Calculated properties

Crystal	Symmetry	Theory	Energy of formation [eV/atom]
Zr$_2$HfO	#52	r²SCAN	-1.48